When Nb₂S₂Se₄Sn in No. 156 is calculated with r2SCAN+D3(BJ), the mass per unit volume is 5.646 g/cc, the ⟨dNN⟩ is 2.578 Å, the a-axis length is 3.564 Å, the unit-cell parameter c is 18.30 Å and the ⟨dNN⟩ (Nb site, 6-fold coordination) is 2.587 Å.